Simulation summary

VSn₂S₂Se₄ in Cm, 2D form, 1 layer | LDA | net moment: 0.06 μB per atom
ScTiCo₂ in P4/mmm, (110) slab, 8.4 Å film | r2SCAN (remark: doubtful) | net moment: 0.20 μB per atom
Pt5Ni4 in C2/m | PBEsol | net moment: 0.46 μB per atom
Li₂NiO₃ in C2/m, (010) slab, 8.4 Å film | r2SCAN | net moment: 0.33 μB per atom
Mg₄MnPd₅ in P4/mmm, (110) slab, 4.3 Å film | PBEsol (remark: not the ground state) | net moment: 0.47 μB per atom
Fe₅Ag₂Pt₂Ni in Pmm2 | PBEsol | net moment: 1.53 μB per atom
Li₆LaCeBi₄ in C2/m | r2SCAN | net moment: 0.08 μB per atom
Ba₂CaRuO₆ in Fm3̄m, (110) slab, 8.8 Å film | HSE06 (remark: not the ground state) | net moment: 0.20 μB per atom
Co₂Ni₃As₂, thin (010)-oriented layer, about 11 Å thick (on the ordered crystal's own axes) | N12 | net moment: 0.21 μB per atom
FeZn₂ in Cmcm | HSE06 | net moment: 0.89 μB per atom
LaMn₆Sn₄Ge₂ in P6/mmm, (101̄1) slab, 12.2 Å film | r2SCAN | net moment: 1.76 μB per atom
MgSc2MnO6 in R-3, (11-20) surface, 7.9 Å film | PBEsol | net moment: 0.30 μB per atom